BCl3 adsorbed on bare Si(100), with buckled dimers (p(2×2)), coverage 0.85 per nm², intact / r2SCAN+rVV10 (remark: at best metastable, as a reacted form is lower in r2SCAN+rVV10) / shortest B-Si bond length between adsorbate and surface 2.04 Å / largest change in B-Cl bond length on adsorption 0.160 Å
bare (10-10)-oriented wurtzite ZnO surface, etch step CHF3(g) → CHF2 (on 1 O) + F (on 2 Zn) (CHF3 breaking its C-F bond), supercell cross-section 1.34 nm² / r2SCAN+rVV10 / energy of the highest occupied state of the initial slab, referenced to vacuum -5.91 eV / pre-reaction lowest unoccupied energy level of the slab with respect to vacuum -4.68 eV / Δμ_z per cell (TS − initial surface, z pointing out of the surface) 0.19 e Å
β-Si3N4(0001) surface with 6.0 NH2 and 6.0 NH groups per nm², N atom (in C2H7GaN; bonded to 2 H and Ga; accepting 2 H bonds from N, donating an H bond to N) of the adsorbed product of the step N-GaEt2* + NH3 → N-GaEt(NH2)* + C2H6 (earlier: GaEt3 binds at N-H and loses Et as C2H6), adsorption density 0.67 nm⁻² / HSE06 ΔSCF on r2SCAN+rVV10 geometries (remark: not checked against measurements; the product may have lower forms) / ΔE_B(N 1s) relative to N bound to 3 H in NH3(g) -4.29 eV
structure obtained from a monolayer of MoS2 by exchanging 5.7 S/nm² for 2 O apiece, reaction S(surface) + O2(g) → 2 O(surface) + 1/2 S2(g), 1.40 nm^2 surface supercell / rev-vdW-DF2//r2SCAN+rVV10 (remark: not checked against measurements; a rebuilt layer, which a real surface needn't reach) / integral reaction energy at this coverage, averaged from zero coverage -1.60 eV
intermediate of the gas-phase silylation Rh(EtCp)(chd) + SiH4 → Rh(SiH3)(chd) + EtCpH, singlet, whose only reacting bonds are the old Rh-C and the new Rh-Si; EtCpH: 1-ethylcyclopentadiene, chd: 1,3-cyclohexadiene / ωB97X-D3(BJ) / S − ΣS(free reactants) at 298 K, 1 bar -153.4 J/(mol K) / Rh–H bond length (additional bond between the reactants) 1.55 Å / MBO of the extra Rh–H bond between the two reactants 0.72 / Hirshfeld partial charge summed over the first reactant's atoms 0.20 e
ZrO2 (P42/nmc), Be on Zr's site / r2SCAN (remark: the spin is unsure; this charge state isn't settled) / Be site-projected magnetic moment inside the PAW augmentation sphere, defect charge +4 0.00 Bohr magnetons / Be site-projected magnetic moment inside the PAW augmentation sphere, defect charge +3 -0.01 Bohr magnetons
low-density a-InGaZnO4 model with ρ = 5.24 g·cm⁻³, Ga atom (bonded to 4 O at 1.82 to 1.89 Å) (the lower in coupling of 2 such), quenched, defect-free, sample ID 4 / HSE06 on r2SCAN geometries (remark: such values missed their lab check; a learned potential made the glass) / ⁷¹Ga C_Q 12.8 MHz
AlCo (Pm-3m), freestanding 4.99-nm-thick (110)-oriented thin film, d = 25 ML, current parallel to [1-10], T = 300 K / RPBE on rescaled PBEsol geometries (remark: not checked against measurements) / Sharvin conductance per width G_Sh/W at a Fermi-level offset of -0.2 eV 22.2 G₀/nm / Sharvin conductance per width G_Sh/W at a Fermi-level offset of -0.1 eV 22.3 G₀/nm / Sharvin conductance per width G_Sh/W at a Fermi-level offset of +0.1 eV 29.8 G₀/nm / Sharvin conductance per width G_Sh/W at a Fermi-level offset of +0.2 eV 37.7 G₀/nm